bare ruthenium(0001), reaction Hf(MeCp)2Me(OMe) → C14H19HfO* + H* (by C-H scission; Hf(MeCp)2Me(OMe) = methoxo(methyl)bis(methylcyclopentadienyl)hafnium) at a full inhibitor layer of aniline (bound by aniline → C6H6N* + ½ H2; 1.9 per nm²), less one molecule per cell,, 1.57 nm² slab cell, gas phase at 10 Pa; transition-state theory on r2SCAN+rVV10 (remark: not checked against measurements; an unconfirmed saddle; assumes that the H is carried off; other bonds change too; with estimated vibrations); log10 of the site-normalized net reaction rate in s⁻¹ at 150 °C, with competing channels neglected 4.1; log10 of the site-normalized net reaction rate in s⁻¹ at 250 °C, with competing channels neglected 4.1; log10 of the site-normalized net reaction rate in s⁻¹ at 350 °C, with competing channels neglected 4.0
I-covered Cu(111) at a coverage of 13.7 I atoms/nm², starting from the clean surface, 0.66 nm² supercell; r2SCAN+rVV10 (remark: a rebuilt layer, which a real surface needn't reach; from a provisional projection; r2SCAN+rVV10's magnetism here may be an artefact); mean Cu–Cu back-bond ICOHP before modification (intact bonds, lifted surface Cu bonded to 3 added I) -0.91 eV; average back-bond ICOHP after modification (intact bonds to Cu only, lifted surface Cu coordinated to 3 added I) -0.79 eV
CH3OH adsorbed on Mo(110) precovered with 6.2 Br per nm², 1.12 nm² cell; r2SCAN+rVV10//rev-vdW-DF2 (remark: the same calculation in rev-vdW-DF2 missed its lab check on clean surfaces); surface binding energy of the adsorbate, E$_{b}$ (negative if bound) -0.93 eV; shift in adsorption energy vs. the clean surface (positive if weaker) 0.03 eV
C54 TiSi$_{2}$ with Al substituted on Ti sites at the (131) twin boundary, 0.73 nm² of boundary area per solute atom, cell axes in order of increasing length a, b, c; DFT-PBEsol (remark: not checked against measurements); free-surface minus interface segregation energy per solute atom (Rice-Wang, negative = embrittling), with the solute at its as-cleaved surface site -0.37 eV
HfO$_{2}$/SiO$_{2}$/strained-Si$_{0.75}$Ge$_{0.25}$(001) stack (Si in-plane lattice parameter), Si atom (bonded to 2 Ge at 2.40 Å and 1 Si at 2.40 Å; 0.0 Å from the defect's centre; 0.3 Å into the Si0.75Ge0.25 from the Si0.75Ge0.25/SiO2 interface at the channel's lower face) at a Si dangling bond (backed by two Ge and one Si) (charge -1; 0.3 Å into the Si0.75Ge0.25 from the Si0.75Ge0.25/SiO2 interface at the channel's lower face) in a stack; HSE06 ΔSCF (remark: atoms' shifts narrowly missed their lab check; one small model of the interface; the alloy is an ordered stand-in; the frozen core made Si's shifts 12% too large in test molecules); ΔBE(Si 2p) vs. the interior average of defect-free Si$_{0.75}$Ge$_{0.25}$ -1.37 eV
Ag (space group Fm-3m), Ag migration by the vacancy mechanism, path: a nearest-neighbour hop; DFT-PBEsol (remark: this method missed its lab check); lowest principal component of the activation elastic dipole tensor, transition state minus the orientation average of the ground state (positive if the crystal expands) -0.1 eV; middle principal value of the elastic dipole difference between the transition state and the orientational average of the ground state, positive for expansion 0.7 eV; maximum eigenvalue of the elastic dipole difference P$_{saddle}$ − ⟨P$_{gs}$⟩, with ⟨ ⟩ the average over orientations (positive = expansive) 5.7 eV
PtAl (space group No. 198), suspended (100)-oriented film, 0.24 nm in thickness,, slab of 2 atomic layers ending in Al/Pt on each side, both truncated 0.92 Å above the next Al/Pt plane, 300 K, current flow along the in-plane <100> axis of lower conductance; PBEsol + non-self-consistent spin-orbit coupling on rescaled r2SCAN geometries (remark: not checked against measurements); width-normalised Sharvin conductance G$_{Sh}$/W 3.96 G₀/nm; specific ballistic conductance G$_{b}$/A 1.26 ×10¹⁵ S/m²; ballistic conductance per unit area relative to bulk 6.38; electrical conductivity normalized to the bulk value for the same constant relaxation time 10.8
bare monoclinic HfO2(-111), surface Hf atom (bonded to 7 O; 1.4 Å below the surface's top heavy atom; one of 3 alike); PBEsol ΔSCF on r2SCAN+rVV10 geometries (remark: its lab check passed, but had no case like this; its calibration, in a metal, may not carry over; less sure for a transition metal in a compound); Hf 4f7/2 CEBE (vs. vacuum, calibrated to one measured line) 21.02 eV
gallium-doped Hf$_{0.5}$Zr$_{0.5}$O$_{2}$ in the polar Pca2_1 phase, Ga on 12.5% of cation sites with compensating V_O on 3.12% of O sites, (001) film, -2% biaxial strain, Hf$_{14}$Zr$_{14}$Ga$_{4}$O$_{62}$ SQS cell, single domain, axis 1 = long axis, axis 3 ∥ P (fluorite reference); r2SCAN+rVV10 (remark: not checked against measurements); piezoelectric tensor component e$_{33}$ -1.04 C/m²; piezoelectric tensor component e$_{31}$ -1.19 C/m²; piezoelectric tensor component e$_{32}$ -1.74 C/m²; piezoelectric tensor component e$_{15}$ -0.09 C/m²; piezoelectric tensor component e$_{24}$ 0.67 C/m²
arsenic-doped silicon (Fd-3m) with a substitutional dopant concentration of 2.3×10²⁰ cm⁻³ (0.463 at.%), without spin-orbit coupling, periodic arrangement of neutral dopant atoms, undoped bulk r2SCAN cell dimensions; LAK on r2SCAN geometries (remark: not checked against measurements); shift of the valence band maximum on doping, referenced to the host atomic cores -0.015 eV; unfolded spectral weight of the valence band maximum 99 %; atom-projected weight of As at the valence band edge E$_{V}$ 0.4 %; change in CBM energy due to doping, with the host atom cores as reference -0.028 eV; spectral weight retained by the conduction band edge 97 %; As contribution to the conduction band minimum 1.7 %
amorphous Ta2O5 with 4.7 OH per nm², reaction HfCp(OMe)3 → HfC8H14O3(H)* (in which the surface's O-H bond parts, with what it took from the surface in brackets; HfCp(OMe)3 = (cyclopentadienyl)trimethoxohafnium), 1.27 nm² cell, gas at 10 Pa; transition-state theory on ωB97M-V//r2SCAN+rVV10 (remark: r2SCAN+rVV10 missed its lab check on sticking probabilities; from a constrained structure, not a true saddle; includes a rearrangement of the surface; one patch of a glass that a learned potential made; the slab has a lower form; with estimated vibrations); log10 of the rate constant from the adsorbed state in s⁻¹ at 250 °C 11.3
α-cristobalite SiO$_{2}$(101) surface with 4.9 single silanol groups per nm², band of the scissor of SiH2 bonded to two O (one mode per cell) at the reacting site after the step O-SiH2I* + H2O → O-SiH2(OH)* + HI (earlier: SiH2I2 binds at O-H and loses I as HI), 1.6 nm² surface cell; DFT-PBEsol (remark: not checked against measurements; the product may have lower forms); integrated IR absorption intensity per cell, polarised along the surface normal 100 km/mol
non-crystalline In-Ga oxide of metal composition In:Ga = 1:5, O atom (neighbours Ga at 1.86 Å (which has 5 O), Ga at 1.91 Å (3 O), Ga at 1.95 Å (5 O); 2.29 Å from the defect) at an O vacancy holding one H (charge -1; as H on metal; the missing O was bonded to 3 Ga; nearest metals Ga at 1.9 Å, Ga at 2.0 Å, Ga at 2.6 Å, Ga at 3.2 Å and Ga at 3.4 Å); r2SCAN ΔSCF (remark: not checked against measurements; a learned potential made the glass; metals trap two of the electrons, and in HSE06 such forms are almost never as stable as charge +1; without the cell's charged background, about 0.2 eV higher per unit of positive charge); oxygen 1s core-level binding energy minus its mean value in the film without defects -0.90 eV
a-InGaZnO$_{4}$ (cooling rate 270 K/ps), Zn atom (with a share of the trapped electrons; neighbours O at 1.92, 1.93 and 2.03 Å; nearest metal In at 2.65 Å; 4.23 Å from the defect) at interstitial H (charge -1; as a hydroxyl; nearest metals Ga at 2.5 Å, Zn at 2.6 Å, Zn at 2.7 Å, In at 2.7 Å and Zn at 2.8 Å); DFT-r2SCAN (remark: a learned potential made the glass; it may ionize in a larger cell; metals trap two of the electrons, and in HSE06 such forms are almost never as stable as charge +1; includes a lasting rearrangement of the glass); n$_{s}$(defect) − n$_{s}$(no defect) within the same atom's sphere 0.06
Ru(C$_{2}$H$_{4}$)⁻ formation through loss of neutral CO in DEA to gaseous Ru(C$_{2}$H$_{4}$)(CO); CCSD(T)//ωB97X-D3(BJ) (remark: not checked against measurements; some of this molecule's thresholds have a large triples correction; a ground state's spin is unsure); minimum energy thermochemically required for the reaction at 0 K 1.54 eV
tin atom replacing ruthenium at the Σ3 [1$\bar{1}$0](112) symmetric tilt grain boundary in RuAl of CsCl type, 0.87 nm² per solute atom; DFT-PBEsol (remark: not checked against measurements); lowest segregation energy, referenced to a substitutional site in bulk RuAl (negative values favour segregation) -0.67 eV
Ce-substituted ZrO$_{2}$ with the tetragonal P42/nmc structure and an Ce cation fraction of 6.25%, in-plane lattice fixed to the polar phase's (111) plane at -2% biaxial strain, most stable orientation of this phase, one Zr$_{30}$Ce$_{2}$O$_{64}$ special quasirandom structure; r2SCAN+rVV10 (remark: not checked against measurements); min(a$_{pc}$, b$_{pc}$, c$_{pc}$) 5.085 Å; middle pseudocubic lattice parameter 5.090 Å; maximum pseudocubic lattice parameter 5.222 Å
YAG (Y3Al5O12) (space group Ia-3d), B on O's site; DD-RSH-CAM (remark: an unsure finite-size correction; the host's gap may be too wide); charge-state transition level (+5/+3) referenced to the VBM 4.22 eV; charge-state transition level (+5/+3) under the CBM 3.87 eV
amorphous Al$_{2}$O$_{3}$ surface with an OH density of 7.2 nm⁻², reaction O-H* + Ru(cymene)(chd) → O-Ru(cymene)(chd·H)* (Ru(cymene)(chd) = (1,3-cyclohexadiene)(p-cymene)ruthenium), 1.11 nm² slab cell, gas phase at 10 Pa; transition-state theory on HSE06-D3(BJ)//r2SCAN+rVV10 (remark: r2SCAN+rVV10 missed its lab check on sticking probabilities; a lower path may exist; crowded by its periodic images; one patch of a glass that a learned potential made; the saddle may be that of another motion; the slab has a lower form); log10 of the backward rate constant (s⁻¹) at 250 °C 11.1
SiH$_{4}$(ads) on NiSi$_{2}$(111) with Si termination; optB88-vdW//rev-vdW-DF2 (remark: the same calculation in rev-vdW-DF2 missed its lab check on binding energies); harmonic ΔG$_{ads}$ at 200 °C, 10 Pa 0.68 eV; harmonic ΔG$_{ads}$ at 300 °C, 10 Pa 0.86 eV; harmonic ΔG$_{ads}$ at 400 °C, 10 Pa 1.04 eV
gas-phase dissociative electron attachment e⁻ + GeCl2(NEt2) → GeCl(NEt2)⁻ + Cl; B2GP-PLYP-D3(BJ)//ωB97X-D3(BJ) (remark: not checked against measurements); minimum energy thermochemically required for the reaction at 0 K 1.47 eV
hydroxylated m-ZrO$_{2}$($\bar{1}$11) surface (4.5 bridging OH/nm²), tetrakis(dimethylamido)zirconium adsorbed on a full inhibitor layer of bis(dimethylamino)dimethylsilane (bound by SiMe2(NMe2)2 + H* → SiC4H12N* + C2H7N; 2.3 per nm²), less one molecule per cell,, 1.33 nm² slab cell, gas phase at 10 Pa; transition-state theory on rev-vdW-DF2//r2SCAN+rVV10 (remark: not checked against measurements; with estimated vibrations); lg θ$_{eq}$ for molecular adsorption at 250 °C, with no reactions considered -6.9
otherwise unpassivated Si(001)-2×1 surface, band of the Si-H stretch of SiH bonded to three Si (one mode per cell) at the reacting site after the step SiH2* → SiH* + H* (bridging neighbouring atoms of two dimers in one row (Si and Ge)), 2.4 nm² surface cell; DFT-PBEsol (remark: not checked against measurements; the product may have lower forms); integrated IR absorption intensity per cell, polarised along the surface normal 8.0 km/mol
TiSi$_{2}$O$_{6}$ in non-crystalline form, one H2 molecule, at the saddle point of the bottleneck found in one amorphous cell, encircled by 2 Ti, 4 Si and 6 O atoms, centered 1.94 Å from the closest unperturbed network atom, H and O making the closest contact at 2.26 Å; r2SCAN+rVV10 (remark: a learned potential made the glass); guest harm. vib. freq. (highest, glass fixed) 4430 cm-1; guest harm. vib. freq. (2nd highest, glass fixed) 680 cm-1; guest harm. vib. freq. (3rd highest, glass fixed) 480 cm-1; 4th largest harmonic wavenumber of the guest species with the host immobilized 380 cm-1; 5th largest harmonic wavenumber of the guest species with the host immobilized 280 cm-1